First-principles data

DFT-PBEsol run on MgCd5SeTe5 [Pm], neutral vacant Cd site (site 2 of 5), cell size N_atoms = 24 finished: average outward breathing displacement of the defect's nearest neighbours = -0.254 Å, maximum host-atom displacement = 0.332 Å
DFT-r2SCAN run on WV2O6 [P42/mnm], Ta-for-vanadium substitution, 1 out of 8 finished: electronic DOS in a window of about ±0.4 eV centered on the Fermi energy = 0.288 states/eV per atom, spin polarization around the Fermi energy = 94.58 %, total spin moment per cell = 16 μ_B, maximum spin magnetic moment on a single atom = 1.728 μ_B
DFT-r2SCAN run on Sr2CaAu4Ga3 [P-4m2] finished: electronic DOS in a window of about ±0.4 eV centered on the Fermi energy = 0.463 states/eV per atom
DFT-PBEsol run on BaPd4SnP2 [P4/mmm], neutral P on the Sn site, relative to the pure elements, supercell of 32 atoms finished: E_form = 0.44 eV
HSEsol run on Pd6AuZn2(010) surface [Fmmm], 10.9 Å thick layer finished: electron work function = 4.99 eV
DFT-HSE06 run on Y2Sb [P4/nmm] finished: calculated E_g = 0.00 eV
optPBE-vdW run on Sr6NbO8 [I4/mmm], S-for-O substitution (6-fold site), 1 out of 16 finished: substitution energy = 3.27 eV
DFT-r2SCAN run on Ba2Nb5O9 [P4/mmm], Rb-for-Ba substitution, 1 out of 4 finished: a-axis length = 4.166 Å, lattice parameter c = 12.29 Å, average of the 12 shortest interatomic distances from the doping site = 2.942 Å, relative change in volume per atom = -0.327 %
DFT-r2SCAN run on Ru2CuO6 [P42/mnm] finished: electronic DOS in a window of about ±0.4 eV centered on the Fermi energy = 0.571 states/eV per atom
r2SCAN+SOC run on MoPt2Cu(110) surface [P4/mmm], 3.9 Å thick layer (remark: doubtful) finished: electronic DOS in a window of about ±0.2 eV centered on the Fermi energy = 0.997 states/eV per atom
DFT-PBEsol run on YCu6O8 [Fm-3m], N-for-O substitution, 1 out of 32 finished: electronic DOS in a window of about ±0.4 eV centered on the Fermi energy = 0.458 states/eV per atom
r2SCAN+SOC run on BaPt2Cu2Au [Cccm] finished: electronic DOS in a window of about ±0.4 eV centered on the Fermi energy = 0.403 states/eV per atom, alloy formation enthalpy from the P6/mmm parent compounds BaPt2Au3 and BaPt2Cu3 = -13.18 meV atom⁻¹
DFT-HSE06 run on BiInNi2O6 [R3], Mg substituting for Bi, 1 in 4 finished: electronic DOS in a window of about ±0.4 eV centered on the Fermi energy = 0.101 states/eV per atom, spin polarization around the Fermi energy = 74.11 %, total spin moment per cell = 7 μ_B, maximum spin magnetic moment on a single atom = 1.684 μ_B
DFT-PBEsol run on BiSbIn6S12 [Pm] finished: E_form = -0.51 eV per atom
SOGGA run on La2SbSe, thin (11-20)-oriented layer, film thickness ~9 Å, {110}-oriented with respect to the parent cubic axes finished: electronic DOS in a window of about ±0.2 eV centered on the Fermi energy = 0.509 states/eV per atom
DFT-HSE06 run on In3AlAs2Sb2 [Amm2], neutral F at an interstitial site, cell size N_atoms = 32 finished: calculated maximum gap around the Fermi energy = 0.486 eV, calculated energy separation between the highest filled and lowest empty states = 0.000 eV
r2SCAN+SOC run on La2CuZnSi2 [P-6m2], neutral vacant Si site (next to 3 Zn), relative to the pure elements, supercell of 24 atoms finished: E_form = 2.49 eV
MS-PBEl run on Zr5Co2Ga [I4/mcm], Zn-for-Ga substitution, 1 out of 4 finished: substitution energy = 0.89 eV
r2SCAN+SOC run on MgSc2Au4In [R-3m] (remark: doubtful: it includes the strain energy of another functional's geometry) finished: E_form = -0.77 eV per atom
SevenNet-0 (machine-learned potential) run on Sc3UCo6Ge2 [P3m1] finished: Voigt–Reuss–Hill shear modulus = 30.64 GPa, E_VRH = 85.26 GPa, maximum phonon frequency at Γ (simulation cell) = 302.7 cm^-1, alloy formation enthalpy from the P63/mmc parent compounds U2Co3Ge and Sc2Co3Ge = 11.83 meV atom⁻¹, ν (Hill average) = 0.391, v_L (polycrystal) = 4.530 km s⁻¹
DFT-PBEsol run on NaLi2MoO3F3 [R3] finished: compression modulus = 54 GPa
DFT-PBEsol run on Sc5AlN6 [Pmmm], neutral Al vacancy, 48-atom cell (remark: doubtful) finished: total spin moment per cell = 0.268 μ_B, maximum spin magnetic moment on a single atom = 0.041 μ_B
DFT-HSE06 run on double perovskite Ba2CdWO6, neutral vacant Ba site, cell size N_atoms = 30 finished: calculated maximum gap around the Fermi energy = 3.304 eV, calculated energy separation between the highest filled and lowest empty states = 0.584 eV, total spin moment per cell = 2 μ_B, maximum spin magnetic moment on a single atom = 0.541 μ_B
HSEsol run on huntite-type YbAl3B4O12, neutral vacant B site (site 2 of 2), cell size N_atoms = 40 (remark: 4f levels left out; 4f moments left out) finished: calculated maximum gap around the Fermi energy = 3.827 eV, calculated energy separation between the highest filled and lowest empty states = 2.133 eV, total spin moment per cell = 3 μ_B, maximum spin magnetic moment on a single atom = 0.805 μ_B